First-principles data

rev-vdW-DF2 run on otherwise Cl-covered Si(001)-2×1, band of the bend of SeH bonded to Si (one mode per cell) at the reacting site after the step H2Se(g) → SeH* + H* (at the two atoms of one dimer (bare Si and bare Si)), 2.4 nm² cell (remark: not checked against measurements; the product may have lower forms) finished: infrared intensity (per cell, field normal to the surface) = 0.0 km/mol
rev-vdW-DF2 run on Q³ α-cristobalite SiO₂(101) surface (4.9 SiOH nm⁻²), band of the symmetric N-C stretch of CH3 bonded to N (mixed with the rock of CH3 bonded to N; one mode per cell) at the reacting site after the step O-Hf(C5H5)(NMe2)2* → O-HfH(C5H5)(NMe2)* + MeN=CH2 (earlier: HfCp(NMe2)3 binds at O-H and loses NMe2 as HNMe2), 1.6 nm² supercell (remark: not checked against measurements; the product may have lower forms) finished: infrared intensity (per cell, field normal to the surface) = 13 km/mol